Calculations on AgMgY (P-62m, No. 189) with r2SCAN yield a ΔHf of -0.3 eV atom⁻¹.
With HSE06, we obtain for Zn2PbGeN4 (Pmn21, No. 31) a theoretical direct gap Eg^dir of 1.11 eV, a bandgap calculated with spin–orbit coupling (SOC) of 1.13 eV, a density ρ of 7.56 g/cm^3 and an energy relative to the most stable decomposition products of 271 meV/atom.
Calculations on the Zr4AlN3(10-10) surface (P63/mmc, No. 194) with r2SCAN (remark: on (10−10), next to Al and Zr) yield a DFT-r2SCAN energy of side-by-side H2 dissociation products of -1.92 eV.
With r²SCAN+rVV10, we obtain for RhSn (P213) (no spin) a density ρ of 10.84 g/cm^3, a cohesive energy Ec of 5.10 eV atom⁻¹ and a N(EF) of 0.214 per eV per atom.